{"compound": "WTiMo2Te8", "space_group": "P-6m2", "method": "DFT (r2SCAN)", "electronic DOS in a window of about ±0.4 eV centered on the Fermi energy [states/eV per atom]": 0.228}
{"compound": "TiWN(110) surface", "space_group": "I4_1md", "system": "thickness t = 8.9 Å", "method": "DFT (r2SCAN)", "specific surface energy [J/m^2]": 3.08}
{"compound": "MgTiF6 (magnesium hexafluorotitanate)", "space_group": "P-31c", "system": "In(Ti), 1 out of 6", "method": "HSE12", "calculated widest gap in the density of states around E_F [eV]": 6.568, "calculated energy separation between the highest filled and lowest empty states [eV]": 0.000, "total spin moment m_s of the cell [μ_B]": 1, "maximum local spin moment [μ_B]": 0.144}
{"compound": "PtPdAgGa", "space_group": "P4mm", "system": "Al(Ga), 1 out of 8", "method": "mBEEF", "electronic DOS in a window of about ±0.4 eV centered on the Fermi energy [states/eV per atom]": 0.255}
{"compound": "YNi2Ge", "system": "(10-10) surface slab, thickness: approx. 10 Å, indexing: ordered cell, substitution: Co for outermost Ni", "method": "hybrid DFT (HSE06)", "net spin moment [Bohr magnetons per atom]": 0.22}
{"compound": "In4NP2As", "space_group": "Pmm2", "system": "Te(P), 1 out of 8", "method": "DFT (r2SCAN)", "unit-cell edge length a [angstrom]": 4.085, "b-axis lattice constant [angstrom]": 8.226, "c-axis lattice parameter [angstrom]": 5.714, "⟨d⟩ from the doped site to its 4 NNs [angstrom]": 2.843, "relative change in mean atomic volume [%]": 2.634}
{"compound": "Cs2CuAuBr6(100) surface", "space_group": "I4/mmm", "system": "thickness t = 15.1 Å", "method": "HISS+SOC", "ionization potential [eV]": 6.96}
{"compound": "MgCd4HgS6", "space_group": "Cm", "system": "neutral V(S) (site 4 of 6), 36-atom supercell, elemental reference states", "method": "hybrid DFT (HSE06)", "ΔE_f [eV]": 2.29}
{"compound": "FeNi2(110) surface", "space_group": "I4/mmm", "system": "thickness t = 8.7 Å", "method": "r²SCAN+rVV10", "remark": "doubtful: it includes the strain energy of another functional's geometry", "specific surface energy [J/m^2]": 2.82}
{"compound": "Sc8Te7Se5", "space_group": "P1", "method": "hybrid DFT (HSE06)", "mean nearest-neighbour (NN) distance of selenium for a coordination number of 4 [angstrom]": 2.742}
{"compound": "W2RhCo", "space_group": "I4/mmm", "system": "Zr substituting for W, 1 in 16", "method": "hybrid DFT (HSE06)", "electronic DOS in a window of about ±0.4 eV centered on the Fermi energy [states/eV per atom]": 0.449}
{"compound": "Si (silicon)", "space_group": "C2/m", "system": "neutral V(Si) (site 2 of 3), simulation box of 54 atoms", "method": "DFT (r2SCAN)", "mean outward relaxation of the nearest neighbours around the defect [angstrom]": -0.110, "maximum displacement of a host atom from its unrelaxed position [angstrom]": 0.356}
{"compound": "AgCuF6", "space_group": "R-3", "method": "SevenNet-0 (machine-learned potential)", "incompressibility [GPa]": 20}
{"compound": "Ru2CoNi3Al6", "space_group": "P3m1", "system": "neutral Al(Ni) (site 1 of 3), simulation box of 36 atoms", "method": "DFT (r2SCAN)", "mean outward relaxation of the nearest neighbours around the defect [angstrom]": 0.105, "maximum displacement of a host atom from its unrelaxed position [angstrom]": 0.122}
{"compound": "Mg2Pd3Sb", "space_group": "P-3m1", "system": "neutral Mg(Sb), simulation box of 36 atoms", "method": "vdW-DF2", "electronic DOS in a window of about ±0.4 eV centered on the Fermi energy [states/eV per atom]": 0.346}
{"compound": "TaTiSi3C5", "space_group": "Cm", "method": "optB88-vdW", "electronic DOS in a window of about ±0.4 eV centered on the Fermi energy [states/eV per atom]": 0.224}
{"compound": "Ba2TiS3Se", "space_group": "Immm", "method": "HISS", "calculated minimum direct energy gap [eV]": 1.006}
{"compound": "Mg2NiGa8", "space_group": "P4/mmm", "system": "neutral V(Mg), simulation box of 33 atoms", "method": "HISS", "electronic DOS in a window of about ±0.4 eV centered on the Fermi energy [states/eV per atom]": 0.288}
{"compound": "VCu2Ni", "space_group": "I-4m2", "method": "DFT-LDA", "electronic DOS in a window of about ±0.4 eV centered on the Fermi energy [states/eV per atom]": 1.089, "spin polarization around the Fermi energy [%]": 12.64, "maximum local spin moment [μ_B]": 0.620}
{"compound": "VW4Si10", "space_group": "Fmmm", "system": "neutral Vac(W) (site 2 of 2), 45-atom supercell, elemental reference states", "method": "r²SCAN+rVV10+SOC", "remark": "doubtful: it includes the strain energy of another functional's geometry", "ΔE_f [eV]": 3.76}
{"compound": "HfMnO4", "space_group": "P2/c", "system": "(010) surface, 5.1 Å film", "method": "hybrid DFT (HSE06)", "remark": "not the ground state", "specific surface energy [J/m^2]": 0.95}
{"compound": "CdZnS2(110) surface", "space_group": "Pmn2_1", "system": "thickness t = 10.2 Å", "method": "DFT (PBEsol)", "ionization potential [eV]": 5.93}
{"compound": "Ni3Al2", "space_group": "Fdd2", "method": "SOGGA", "electronic DOS in a window of about ±0.2 eV centered on the Fermi energy [states/eV per atom]": 0.570}
{"compound": "TiTaNb(100) surface", "space_group": "I4mm", "system": "thickness t = 8.2 Å", "method": "PET-OMAD-S (machine-learned potential)", "specific surface energy [J/m^2]": 2.18}